| formula | space group | system | method | result |
|---|---|---|---|---|
| ilmenite cadmium metastannate | - | - | r²SCAN | interband spacing to the next-higher band at the electron band edge 4.56 eV; minimum VB1–VB2 splitting over states near the VBM 0.00 eV; effective hole mass m_h* along the direction of smallest mass 2.05 mₑ; hole effective mass in the heaviest direction 6.64 mₑ; splitting between the spin-up and spin-down valence band maxima 0.00 eV; separation ΔE between the top valence band and the next lower band at the hole band edge 0.22 eV |
| PdAuTl2 | P-3m1 | pair: Au Pd | PET-MAD, in a cluster expansion on structures that the potential relaxed and DFT didn't | order–disorder transition temperature from an MLIP-based cluster expansion 300 K; complete disordering temperature (MLIP-based cluster expansion) 310 K; proportion of antisites at 1000 K predicted by a cluster expansion of machine learning interatomic potential energies 50 %; cluster-expansion ordering energy based on a machine-learned interatomic potential 9 meV atom⁻¹ |
| half-Heusler SnPtTi | - | - | a fit to the RPA's screening (on r2SCAN's bands) | inverse screening radius 1.38 Å⁻¹ |
| RaSc2F8 | C2/m | - | r²SCAN | high-frequency dielectric constant ε_∞ (r2SCAN) 2.71 |
| monoclinic Sn2BaO3 | C2/c, #15 | - | r2SCAN+rVV10 | computed bandgap energy 1.32 eV |
| TlHfSe2 | P-3m1 | - | r2SCAN+rVV10 | bulk elastic modulus 44 GPa |
| LaAu2Al3 | P6/mmm | (21-31) surface | r²SCAN | surface energy per unit area 1.20 J/m2 |
| orthorhombic InMgSc3 | Cmcm, #63 | (100) facet | r²SCAN | vacuum work function 3.64 eV |